Computed values

| compound | symmetry | system | method | result |
|---|---|---|---|---|
| CsCl-type ReAl | - | - | r2SCAN meta-GGA | ΔH$_f$ -0.01 eV atom⁻¹ |
| tetragonal Li$_5$Ag$_2$CuMg$_4$Ge$_4$Te$_{16}$ | P$\bar{4}$, No. 81 | - | r2SCAN meta-GGA | ΔH$_f$ -0.58 eV atom⁻¹ |
| NaRuO2 | C2/m | (20-1) surface | r2SCAN meta-GGA | surface energy per unit area 1.15 J m⁻² |
| orthorhombic Ti$_7$Ta$_4$O$_{24}$ | Pmmm, No. 47 | - | r²SCANh, of the electrons alone, at long wavelengths | RI 2.404; refractive index anisotropy (Δn) 0.131 |